Simulation summary

Compound & Space group & System & Functional & Result \\
\hline
Fe$_4$VTi$_3$ (110) surface & P4/mmm & film 10.2 angstroms in thickness & PBEsol & DOS near E$_F$ (about ±0.2 eV) 0.744 states/eV per atom; largest on-site spin moment 0.000 μ_B \\
TiRu2Si & - & (110) film, about 15 Å thick, with Ge for the outermost Si & r2SCAN & DOS near E$_F$ (about ±0.2 eV) 0.274 states/eV per atom \\
Rh$_5$Cr (10-10) surface & P-62m & film 8.0 angstroms in thickness & PBEsol & DOS near E$_F$ (about ±0.2 eV) 1.598 states/eV per atom \\
VZr$_2$Si$_2$ (100) surface & P4/mbm & film 13.3 angstroms in thickness & r2SCAN & DOS near E$_F$ (about ±0.2 eV) 0.518 states/eV per atom; electron spin polarization in an energy window around E$_F$ -51.33 %; largest on-site spin moment 2.273 μ_B \\
Ta2TiSiC4 & P3m1 & - & r2SCAN+SOC & DOS near E$_F$ (about ±0.2 eV) 0.405 states/eV per atom \\
LaTe2S & Cmcm & sheet, 2 layers & optB88-vdW & DOS near E$_F$ (about ±0.2 eV) 0.186 states/eV per atom \\
W$_5$Nb$_4$ (100) surface & I4/mmm & film 19.2 angstroms in thickness & PBEsol & DOS near E$_F$ (about ±0.2 eV) 0.732 states/eV per atom \\
NiHfGe$_2$ (100) surface & P4/nmm & film 9.5 angstroms in thickness & SOGGA & DOS near E$_F$ (about ±0.2 eV) 0.618 states/eV per atom \\
Pd2B & Pnnm & (010) surface, 12.7 Å film & SG4 & DOS near E$_F$ (about ±0.2 eV) 0.303 states/eV per atom \\
HfVS2Se2 & Cm & - & r2SCAN+D3(BJ) & DOS near E$_F$ (about ±0.2 eV) 0.289 states/eV per atom; electron spin polarization in an energy window around E$_F$ 67.63 %; largest on-site spin moment 1.339 μ_B \\
Ga$_4$PdSc$_5$ (110) surface & P4/mmm & film 7.0 angstroms in thickness & PBEsol & DOS near E$_F$ (about ±0.2 eV) 1.180 states/eV per atom \\
AlY$_3$Se$_2$ (001) surface & Immm & film 19.0 angstroms in thickness & HSE12s & DOS near E$_F$ (about ±0.2 eV) 0.205 states/eV per atom \\
C54 TiSi2 & Fddd & (110) surface, 4.1 Å film & PBEsol & DOS near E$_F$ (about ±0.2 eV) 0.463 states/eV per atom \\
Co$_3$ZrSc$_2$ & P4/mmm & - & HSEsol & DOS near E$_F$ (about ±0.2 eV) 0.321 states/eV per atom; electron spin polarization in an energy window around E$_F$ 31.56 %; largest on-site spin moment 1.462 μ_B \\
PdPt$_5$Ge$_2$Si (010) surface & Amm2 & film 17.1 angstroms in thickness & HSE06 & DOS near E$_F$ (about ±0.2 eV) 0.190 states/eV per atom \\
BaAg2Al2 & I4/mmm & (100) surface, 6.7 Å film & PBEsol & DOS near E$_F$ (about ±0.2 eV) 0.485 states/eV per atom \\